DFT results

We ran r2SCAN with HSE06's shift on melt-quenched amorphous Ta<sub>20.5</sub>Bi<sub>6.5</sub>Si<sub>4</sub>O<sub>69</sub> (remark: a learned potential made the glass) and found that its calculated Tauc gap is 4.493 eV and its refractive index at 633 nm is 2.088.
When an Au<sub>Y</sub> center in melt-quenched amorphous Y<sub>2</sub>O<sub>3</sub> (arithmetic mean over sites) is calculated with DFT-HSE06 (remark: this method missed its lab check; a learned potential made the glass; only 2 of 6 sites gave a value), the vertical level above valence band (charge 0 to +1) is -0.06 eV and the vertical level below conduction band (charge 0 to +1) is 5.32 eV.
When melt-quenched amorphous Si–B–O–N (27.4 at.% Si, 8.7 at.% B, 56.3 at.% O and 7.7 at.% N) is calculated with r2SCAN+rVV10 (remark: a learned potential made the glass; the cells have voids), the harmonic heat capacity (100 K) is 0.257 J/(g K), the harmonic heat capacity (150 K) is 0.409 J/(g K), the harmonic heat capacity (200 K) is 0.541 J/(g K), the harmonic heat capacity (250 K) is 0.655 J/(g K), the harmonic heat capacity (300 K) is 0.753 J/(g K) and the harmonic heat capacity (400 K) is 0.906 J/(g K).
When melt-quenched amorphous Al–Si–O–N (20.2 at.% Al, 20.2 at.% Si, 36.9 at.% O and 22.6 at.% N) is calculated with r2SCAN+rVV10 (remark: a learned potential made the glass), the harmonic heat capacity (500 K) is 0.985 J/(g K) and the harmonic heat capacity (600 K) is 1.05 J/(g K).
We ran r2SCAN+rVV10 on melt-quenched amorphous Si–Al–O–N (22 at.% Si, 19.5 at.% Al, 29.3 at.% O and 29.3 at.% N) (remark: a learned potential made the glass) and found that its mean Born charge (Al) is 2.78 e, its mean Born charge (N) is -2.28 e, its mean Born charge (O) is -1.96 e and its mean Born charge (Si) is 3.21 e.
When a V<sub>Sn</sub> center in melt-quenched amorphous SnO<sub>2</sub> (arithmetic mean over sites) is calculated with DFT-r2SCAN (remark: the same calculation in HSE06 failed its lab check; a learned potential made the glass), the transition level above valence band (-2/-3) is 1.76 eV, the transition level above valence band (-3/-4) is 1.28 eV and the transition level above valence band (-2/-4) is 1.52 eV.
When melt-quenched amorphous Mg<sub>23.5</sub>Si<sub>17.7</sub>O<sub>58.8</sub> is calculated with DFT-r2SCAN (remark: a learned potential made the glass), the formation energy is -2.924 eV/atom.
We ran r2SCAN+rVV10 on melt-quenched amorphous Si–Zr–O–N (38.9 at.% Si, 2.9 at.% Zr, 7.6 at.% O and 50.7 at.% N) (remark: a learned potential made the glass) and found that its electronic dielectric constant is 4.12 and its static dielectric constant is 8.98.
When amorphous Al60La40 oxide is calculated with r2SCAN+rVV10 (remark: a learned potential made the glass), the density is 4.700 g/cm³, the Young's modulus is 104.815 GPa, the mean coordination of the cations is 5.467, the mean bond length is 2.174 Å and the formation energy is -3.475 eV/atom.
When melt-quenched amorphous Ta<sub>18.7</sub>Al<sub>5.7</sub>Zr<sub>5.7</sub>Ba<sub>1.6</sub>O<sub>68.3</sub> is calculated with r2SCAN+rVV10 (remark: a learned potential made the glass), the Cahill-Pohl minimum thermal conductivity at 300 K is 0.84 W/(m K), the Cahill-Pohl minimum thermal conductivity at high temperature is 0.91 W/(m K), the longitudinal speed of sound is 4.44 km/s and the transverse speed of sound is 2.41 km/s.
We ran r2SCAN+rVV10 on melt-quenched amorphous GeSbTe (atomic ratio Ge:Sb:Te = 40:23:37) (remark: a learned potential made the glass; this method failed its lab check; its conductivities tend to be low) and found that its Allen-Feldman thermal conductivity at 300 K is 0.167 W/(m K) and its thermal diffusivity at 300 K is 0.127 mm²/s.
We ran DFT-r2SCAN on a-NiCoFeB (atomic ratio Ni:Co:Fe:B = 48:29:11:12) (remark: a learned potential made the glass) and found that its harmonic heat capacity (500 K) is 0.453 J/(g K) and its harmonic heat capacity (600 K) is 0.459 J/(g K).